First-principles data

Hf-Ag-Au compound Hf2Ag5Au3 (space group Amm2, #38); r2SCAN+SOC; D(E) averaged from about 0.4 eV below to about 0.4 eV above E_F: 0.476 states/eV per atom
Sr5Au2Sn5 (space group C2/m), neutral Sr vacancy (next to 1 Au, 8 Sn and 5 Sr), 36-atom cell; r2SCAN+SOC; D(E) averaged from about 0.4 eV below to about 0.4 eV above E_F: 0.534 states/eV per atom
V-W compound V15W (space group Cmmm, #65), neutral vanadium vacancy (Vac_V) (site 1 of 7), periodic cell with 32 atoms; PBEsol; D(E) averaged from about 0.4 eV below to about 0.4 eV above E_F: 1.524 states/eV per atom
Cu3SbSe4 (space group I-42m), Mn substituting for Sb, 1 in 4; vdW-DF-cx; D(E) averaged from about 0.4 eV below to about 0.4 eV above E_F: 0.459 states/eV per atom; degree of spin polarisation around E_F: 8.05 %; net spin magnetisation per cell: 3.105 Bohr magnetons; largest on-site spin moment: 3.634 Bohr magnetons
TaPt2S3Se3 (space group P3m1), neutral Pt vacancy (site 2 of 2), 36-atom cell; HSE06+D3(BJ); D(E) averaged from about 0.4 eV below to about 0.4 eV above E_F: 0.186 states/eV per atom
scandium cobalt zinc germanide ScCo2ZnGe2 (space group P-3m1, #164), magnesium incorporated on the zinc sublattice (Mg_Zn), 1 in every 6 substituted; LDA; D(E) averaged from about 0.4 eV below to about 0.4 eV above E_F: 0.666 states/eV per atom
ordered Bi2Se0.5S0.5 (space group P-3m1, #164), tellurium incorporated on the selenium sublattice (Te_Se), 1 in every 6 substituted; HSE06; D(E) averaged from about 0.4 eV below to about 0.4 eV above E_F: 0.393 states/eV per atom
Mo3B4 (space group Immm); optPBE-vdW; D(E) averaged from about 0.4 eV below to about 0.4 eV above E_F: 0.424 states/eV per atom